Simulation summary

Formula & Symmetry & System & Functional & Remark & Result \\
\hline
LaIr3Si2 & No. 191 & -3% biaxial strain in the (0001) plane, other dimensions held & PET-MAD-S 1.6 (machine-learned potential) & - & energy relative to the unstrained cell 40.44 meV/atom; mean in-plane stress, positive in tension -13.85 GPa \\
PbO & - & sheet, on the lattice of SnO & r2SCAN & doubtful: two programs disagree under PBEsol & ionization energy 5.3 eV \\
ordered Ga0.5Al0.5As & No. 160 & -2.4% biaxial strain in the (0001) plane, other dimensions held & PBEsol & - & lowest optical phonon at the zone centre (negative if imaginary) 52.33 cm⁻¹ \\
MnPtSb & P-43m & - & PBEsol & doubtful & density of states within about 0.4 eV of the Fermi level 0.590 states/eV per atom \\
CoPd3Ge2Si2 & No. 6 & - & LDA & - & density of states within about 0.2 eV of the Fermi level 0.288 states/eV per atom \\
chalcopyrite ZnSiAs2 & - & -3% biaxial strain in the (100) plane, other dimensions held & PBEsol & - & lowest optical phonon at the zone centre (negative if imaginary) 60.61 cm⁻¹ \\
Ni3Cu3Sn2 & No. 38 & -2.4% biaxial strain in the (100) plane & MACE-MPA-0 (machine-learned potential) & - & volume 13 Å³ per atom \\
brownmillerite Sr2In2O5 & No. 46 & - & r2SCAN & - & calculated band gap 1.5 eV \\
YScGa4N6 & Cm & +2.4% biaxial strain in the (001) plane & PBE & - & hole mass (harmonic mean over directions) 1.539 m_e; energy relative to the unstrained cell 11.60 meV/atom; mean in-plane stress, positive in tension 6.048 GPa \\
MgZn2O3 & No. 8 & +1.2% biaxial strain in the (100) plane & rigid-ion Morse (force field) & - & energy relative to the unstrained cell 1.883 meV/atom; mean in-plane stress, positive in tension 2.137 GPa \\
Sc3Al2InN6 & No. 2 & P-1 order with 43% unlike pairs & PET-OMAD-S (machine-learned potential) & - & transverse speed of sound in a polycrystal 5.143 km/s; elastic Debye temperature 773.9 K \\
ordered PdSi0.25Ge0.75 & No. 107 & - & r2SCAN & - & calculated band gap 0.0 eV \\
InGaAsBi & Pmm2 & - & PBE & - & longest distance from As to its first shell of neighbours 2.709 Å \\
Li2Sn2O5 & No. 37 & +1.5% uniaxial strain along [010], other dimensions held & PBEsol & - & mean distance to the nearest neighbour 1.942 Å; shortest distance from Sn to its first shell of neighbours 1.914 Å; longest distance from Sn to its first shell of neighbours 2.007 Å \\
ordered GaP0.2Sb0.8 & No. 160 & - & PET-OMAD-S (machine-learned potential) & - & lowest optical phonon at the zone centre (negative if imaginary) 32.00 cm⁻¹ \\
TiMo2CrB4 & No. 38 & +2% biaxial strain in the (100) plane & PBE & - & magnetic moment 0.1 μB per atom \\